Calculated properties

SrCa2PN (Cc); HSE; calculated bandgap: 1.91 eV
TlCa2Nb3O10 (P21/c); r²SCAN; calculated bandgap: 2.45 eV
tetragonal ZrZnCu2Te4 (P-42m, tetragonal); r²SCAN; calculated bandgap: 1.52 eV
cubic AlAgCs2I6 (Fm-3m, cubic); HSE; calculated bandgap: 0.81 eV
rhombohedral Bi2AgK5 (R-3m, rhombohedral); HSE; calculated bandgap: 0.78 eV
tetragonal BiMg2KTe (I4mm, tetragonal); HSE; calculated bandgap: 1.73 eV
Pb3HfSiS7 (P-1); r2SCAN+rVV10; calculated bandgap: 0.22 eV
tetragonal AlPtMn2 (I4/mmm, tetragonal); r²SCAN; calculated bandgap: 0.00 eV